Simulation summary

We ran MS0 on V3NiO8 (Cm, no. 8) and found that its density of states within about 0.4 eV of the Fermi level is 0.159 states/eV per atom, its spin polarisation near the Fermi level is 99.94 % and its largest spin moment on one atom is 1.440 μB.
When Cu2Ga2SeTe3 (Amm2, no. 38) is calculated with vdW-DF3-opt1, the density of states within about 0.4 eV of the Fermi level is 0.219 states/eV per atom.
We ran rev-vdW-DF2 on TaSeS (R3m, no. 160) (R3m chemical order, 15% hetero-pairs) and found that its density of states within about 0.4 eV of the Fermi level is 0.654 states/eV per atom.
When SrFeAlSe4 (P4/nbm, no. 125) (at 2 GPa) is calculated with PBEsol+SOC, the density of states within about 0.4 eV of the Fermi level is 0.450 states/eV per atom, the largest spin moment on one atom is 3.377 μB and the largest orbital moment on one atom, in size is 0.068 μB.
When Zr2Cr2AlC3 (P6_3/mmc, no. 194) is calculated with EV93, the density of states within about 0.4 eV of the Fermi level is 0.427 states/eV per atom, the spin polarisation near the Fermi level is 38.33 % and the largest spin moment on one atom is 1.906 μB.
When Co3Au3Ag2 (Pm, no. 6) is calculated with HSE06, the density of states within about 0.4 eV of the Fermi level is 0.288 states/eV per atom and the largest spin moment on one atom is 2.046 μB.
We ran mBEEF on W2Mo2CrC5 (Pm) (Amm2 order with 25% unlike pairs) and found that its density of states within about 0.4 eV of the Fermi level is 0.229 states/eV per atom.
We ran r2SCAN on BaMn2PSb (I4mm, no. 107) (↑↓↑↓ spin stacking of (001) planes) and found that its density of states within about 0.4 eV of the Fermi level is 0.659 states/eV per atom and its largest spin moment on one atom is 2.323 μB.
We ran r2SCAN on MnAl2Ga (P6_3/mmc, no. 194) (parallel spins) and found that its density of states within about 0.4 eV of the Fermi level is 0.499 states/eV per atom, its spin polarisation near the Fermi level is -70.26 % and its largest spin moment on one atom is 1.976 μB.
We ran BEEF-vdW on Ca2Hf2Ni11Pd (I4/mmm, no. 139) and found that its density of states within about 0.4 eV of the Fermi level is 0.978 states/eV per atom, its spin polarisation near the Fermi level is -23.64 % and its largest spin moment on one atom is 0.264 μB.
When Sr3ZnBi2O9 (P-3m1) is calculated with r2SCAN, the density of states within about 0.4 eV of the Fermi level is 0.211 states/eV per atom.
When ZrMo3Se6Te2 (P3m1, no. 156) is calculated with r2SCAN+rVV10, the density of states within about 0.4 eV of the Fermi level is 0.510 states/eV per atom.
When TiV3Te8 (R-3m, no. 166) (parallel spins) is calculated with rVV10+SOC, the density of states within about 0.4 eV of the Fermi level is 0.729 states/eV per atom, the largest spin moment on one atom is 1.337 μB and the largest orbital moment on one atom, in size is 0.016 μB.
When AgAlPbO4 (I-4, no. 82) is calculated with PBEsol, the density of states within about 0.4 eV of the Fermi level is 0.278 states/eV per atom.
We ran HSE06 on α-Ta5Si3 (I4/mcm, no. 140) and found that its density of states within about 0.4 eV of the Fermi level is 0.363 states/eV per atom.
We ran HSE06 on Sr4In2Hg6Sn3Ge5 (Fmm2, no. 42) and found that its density of states within about 0.4 eV of the Fermi level is 0.227 states/eV per atom.
When Sc5Ge3 (P63/mcm) is calculated with HISS, the density of states within about 0.4 eV of the Fermi level is 0.396 states/eV per atom.
We ran OFR2 on MnAl12 (Im-3) and found that its density of states within about 0.4 eV of the Fermi level is 0.292 states/eV per atom.
We ran r2SCAN on Sc3PS2 (C2/c, no. 15) and found that its density of states within about 0.4 eV of the Fermi level is 0.413 states/eV per atom.
When HfRh (Pmma) (on the lattice of NbRh) is calculated with SOGGA, the density of states within about 0.4 eV of the Fermi level is 0.664 states/eV per atom.
When MgTiRh4Zn2 (P4/mmm, no. 123) (P4/mmm chemical order, 67% hetero-pairs) is calculated with r2SCAN, the density of states within about 0.4 eV of the Fermi level is 0.385 states/eV per atom and the energy relative to the P4/mmm order with 100% unlike pairs is 3.051 meV/atom.
We ran WC on Ba2CaCu2Tl2O8 (I4/mmm) (at 16 GPa) and found that its density of states within about 0.4 eV of the Fermi level is 0.154 states/eV per atom.
When BaSrCo4P8 (P4/mmm) (+3% biaxial strain in the (001) plane) is calculated with LDA, the density of states within about 0.4 eV of the Fermi level is 0.538 states/eV per atom and the mean in-plane stress, positive in tension is 6.464 GPa.
We ran LDA on Hf4S2Se5Te (P3m1, no. 156) and found that its density of states within about 0.4 eV of the Fermi level is 0.169 states/eV per atom.